With optB88-vdW//r2SCAN+rVV10, we obtain for the reaction C6H5S* + H2 → PhSH + H* at a full inhibitor layer of benzenethiol (bound by PhSH → C6H5S* + ½ H2; 2.8 per nm²) on bare (100) face of TiN (lateral cell area: 1.78 nm²) (remark: r2SCAN+rVV10 missed its lab check on layers' densities and losses; other bonds change too) an overall reaction energy, separated reactants to separated products of 2.34 eV and an energy of desorption of the volatile product of 1.61 eV. With transition-state theory on HSE06-D3(BJ)//r2SCAN+rVV10, we obtain for the reaction Hf(NEtMe)4 → HfC12H32N4(H)* (in which the surface's O-H bond parts, with what it took from the surface in brackets; Hf(NEtMe)4 = tetrakis(ethylmethylamido)hafnium) at a full inhibitor layer of trimethoxy(propyl)silane (bound by Si(nPr)(OMe)3 + H* → SiC5H13O2* + CH4O; 2.5 per nm²), less one molecule per cell, on amorphous HfO2 film surface with an areal OH density of 6.7/nm² (1.19 nm² supercell, gas pressure 10 Pa) (remark: not checked against measurements; crowded by its periodic images; one patch of a glass that a learned potential made; the product can fall back, so it assumes a further step that takes 1 s; with estimated vibrations) a log10 of the site-normalised net rate (s⁻¹) at 150 °C, parallel reactions not considered of -10.5, a log10 of the site-normalised net rate (s⁻¹) at 250 °C, parallel reactions not considered of -12.0 and a log10 of the site-normalised net rate (s⁻¹) at 350 °C, parallel reactions not considered of -13.0.